DFT results

[r2SCAN] Ca8Ag2Al in C2/m (remark: elastically unstable): density = 2.57 g/cm³
[r2SCAN] Ga2PtSc2 in P4/mbm: density = 7.93 g/cm³
[r2SCAN] Sn2Ga2In7 in C2/m (remark: elastically unstable): density = 7.00 g/cm³
[r2SCAN+U] NiV2O6·4H2O in C2/c (remark: elastically unstable): density = 2.67 g/cm³
[r2SCAN] Mn4HfGe6 in Fmm2: density = 7.94 g/cm³
[r2SCAN] IrCaB in Cmce: density = 7.49 g/cm³
[r2SCAN+rVV10] PdTe2 in Cmce (remark: elastically unstable): density = 7.78 g/cm³; vs observed: PdTe2 (Cd(OH)2 (C6) type, P-3m1): density 8.33 g/cm³ (single crystal, pycnometry)
[r2SCAN+rVV10] K3SbS4 in I-43m (remark: elastically unstable): density = 2.72 g/cm³
[r2SCAN] Ga2In4Sr in Cmmm (remark: elastically unstable): density = 6.38 g/cm³
[r2SCAN] Ag2BaGeS4 in I-42m: density = 4.85 g/cm³; vs observed: density 4.898 g/cm³ (tetragonal, calculated from X-ray cell)
[r2SCAN] ScY6La5 in C2/m: density = 5.07 g/cm³
[r2SCAN+U] FeGeF4 in Pmn21: density = 3.92 g/cm³
[r2SCAN] TaRbB2O6 in Pmn21: density = 4.56 g/cm³
[r2SCAN+U] WVBaO6 in C2: density = 5.87 g/cm³
[r2SCAN+U] ScCoAg2F7 in Imma: density = 4.88 g/cm³
[r2SCAN+U] TiBO3 in C2/c: density = 3.73 g/cm³
[r2SCAN] IrHf3Sr4O12 in P-1: density = 7.93 g/cm³
[r2SCAN] AlRh6Ti5 in Immm: density = 8.44 g/cm³
[r2SCAN] Yb4Ge3O9F6 in Cmcm: density = 7.03 g/cm³
[r2SCAN+U] Y2W2O7 in C2/m: density = 7.98 g/cm³
[r2SCAN] CsYB4H16 in I41/a: density = 1.75 g/cm³
[r2SCAN] Ti3HfBa4O12 in I4mm: density = 6.64 g/cm³
[r2SCAN] WCaBa2O6 in R-3: density = 6.66 g/cm³
[r2SCAN] AlPd8Se2 in C2/m: density = 10 g/cm³